Computed values

monoclinic TlGaCr2O8 in C2/m
functional: r²SCAN
heat of formation: -1.78 eV per atom

CaCuO2 in P4/mmm
functional: r²SCAN
heat of formation: -2.01 eV per atom

CaMg2GaN3 in Cm
functional: r²SCAN
heat of formation: -0.83 eV per atom

cubic AsTe in Fm-3m
functional: r2SCAN+rVV10
heat of formation: 0.12 eV per atom

MgCuGe in P4/nmm
functional: r²SCAN
heat of formation: -0.19 eV per atom

tetragonal NaAu4Ga4 in I422
functional: r²SCAN
heat of formation: -0.30 eV per atom

orthorhombic Ca2RhH7 in Imm2
functional: r²SCAN
heat of formation: -0.51 eV per atom

BaInGaH in P3m1
functional: r²SCAN
heat of formation: -0.48 eV per atom